r2SCAN+rVV10 gives tetragonal ordered Rb0.5K0.5TlTe2 (space group I422) a density of 6.12 g/cm³, a signed distance to the hull of all other phases (positive above) of 7 meV/atom and an energy of cohesion of 2.72 eV atom⁻¹.
r2SCAN+rVV10 gives monoclinic NaSr2InAs2Te (space group C2/m) a magnetic moment of 0.00 Bohr magnetons per atom.
DFT-r2SCAN gives the (103) surface of YMn2Si2 (space group I4/mmm) an adsorption energy of intact NH3 (r²SCAN) of -0.96 eV.
BEEF-vdW, on RPBE's structures gives the (0001) surface of TlNiCo2S6 (space group P-31m) (slab: large) (remark: relaxed again to a volume 9% larger than its try's) an E_ads(H) from BEEF-vdW of -0.19 eV, an adsorption energy ΔE_ads of CO calculated with the BEEF-vdW functional of -0.15 eV and a hydrogen adsorption energy minus CO adsorption energy calculated with the BEEF-vdW functional of -0.03 eV.
DFT-r2SCAN predicts that the orthorhombic Ta2Ga3As(113) surface (space group Amm2) has a specific surface energy of 1.36 J/m^2.
DFT-r2SCAN gives rhombohedral Ge2SiN4 (space group R-3) a magnetic moment of 0.00 Bohr magnetons per atom.
derived from the study of a defect (r2SCAN, against HSE06's band edges), and from the study of self-trapping (r2SCAN, with the carrier's self-interaction removed) gives interstitial H in Sc3O4F (space group Pnma) an energy change on substituting a proton for a hole of -1.76 eV.
DFT-r2SCAN predicts that Zn2TeS (space group I-42d) has an E_f of -0.74 eV atom⁻¹.
DFT-HSE06 predicts that orthorhombic ordered Mg0.5Cd0.5Te0.25S0.75 (space group Pmn21) has a computed electronic band gap of 2.82 eV.
r2SCAN+U gives monoclinic Co8(TeO4)(SO4)7 (space group Pm) a density of 4.03 g/cm³.
DFT-r2SCAN gives the tetragonal Zr2MnIr5B2(110) surface (space group P4/mbm) a specific surface energy of 2.56 J/m^2.
r2SCANh gives monoclinic Zn24Se6S17 (space group Pm) an E_f of -0.93 eV atom⁻¹.
DFT-r2SCAN predicts that the (101) surface of Ni3P (space group I-4) (no spin) has a specific surface energy of 1.89 J/m^2.
DFT-r2SCAN gives hexagonal BaNi5Ga3 (space group P-6m2) a modulus of rigidity (G) of 36 GPa and a Young's modulus (Y) of 96 GPa.
DFT-r2SCAN predicts that tetragonal barium yttrium tantalate has a density of 7.05 g/cm³, a signed distance to the hull of all other phases (positive above) of -85 meV/atom and an energy of cohesion of 6.80 eV atom⁻¹.
DFT-r2SCAN gives the monoclinic Ag23RhSnSb7O32(001) surface (space group C2) (remark: perhaps lowered by a distortion) a specific surface energy of 0.75 J/m^2.
DFT-r2SCAN predicts that the trigonal LiAuGa2O4(01-11) surface (space group P-3m1) has a specific surface energy of 1.03 J/m^2.
DFT-r2SCAN gives InAlP2 (space group Pmc21) a density of 3.68 g/cm³, a signed distance to the hull of all other phases (positive above) of 11 meV/atom and an energy of cohesion of 3.74 eV atom⁻¹.
DFT-r2SCAN gives the monoclinic cobalt diantimonide(102) surface (space group P21/c) a specific surface energy of 0.74 J/m^2.
DFT-HSE06 predicts that tetragonal Ba4Bi2Se (space group I-42d) has a computed E_g (direct) of 1.32 eV and a computed SOC-corrected band gap of 0.84 eV.
DFT-r2SCAN gives cubic MgV3Ru4 (space group Im-3m) a K_0 of 235 GPa.
DFT-PBEsol gives orthorhombic Nb3GaAl8 (space group Immm) a density of 4.99 g/cm³, a signed distance to the hull of all other phases (positive above) of 1 meV/atom and a N(E_F) of 0.13 per eV per atom.
DFT-r2SCAN gives Mo3Sb2O12 (space group Pbcn) a density of 3.67 g/cm³, a signed distance to the hull of all other phases (positive above) of 47 meV/atom and an energy of cohesion of 5.15 eV atom⁻¹.
DFT-r2SCAN predicts that rhombohedral BaTh2(CN2)2N2 (space group R-3m) has a density of 6.12 g/cm³, a signed distance to the hull of all other phases (positive above) of 21 meV/atom and an energy of cohesion of 6.51 eV atom⁻¹.
r2SCAN+rVV10 predicts that tetragonal LiTlAgInS4 (space group I-4) has an E_f of -0.66 eV atom⁻¹.
DFT-HSE06 predicts that monoclinic Tl2WO6 (space group C2/c) has a volume per atom of 13.2 A^3/atom.
DFT-r2SCAN predicts that Sc2CoRhGe2 (space group P21/m) has a volume per atom of 16.0 A^3/atom.
r2SCAN+rVV10 gives hexagonal RbScTe2 (space group P63/mmc) a modulus of rigidity (G) of 20 GPa and a Young's modulus (Y) of 51 GPa.
DFT-r2SCAN predicts that Ru4GaAl4Ge (space group P4mm) has a computed electronic band gap of 0.00 eV.
DFT-r2SCAN gives Sc15CmO24 (space group R-3) a density of 4.45 g/cm³, a signed distance to the hull of all other phases (positive above) of 22 meV/atom and an energy of cohesion of 7.13 eV atom⁻¹.
Experimentally, BeTe (F-43m) has a smallest direct gap of 4.1 eV (298 K). G0W0@HSE06 predicts that BeTe (space group F-43m) (start: HSE06) has a lowest direct QP gap from one-shot GW starting from HSE06 of 5.19 eV and an E_g^dir − E_g (HSE06+G0W0) of 1.88 eV.
DFT-r2SCAN predicts that Co2GeAs5 (space group C2/m) has a density of 6.77 g/cm³, a signed distance to the hull of all other phases (positive above) of 62 meV/atom, an energy of cohesion of 3.63 eV atom⁻¹ and a N(E_F) of 0.21 per eV per atom.